Calculated properties

Crystal, Functional, Remark, Reaction energy (each species adsorbed separately) [eV]
reaction Ru(C6H6)* + O* → Ru* + cyclo[CH(O)CHCHCHCHCH]* on Ru(0001), rev-vdW-DF2, this method puts whole depositions too far uphill, 0.93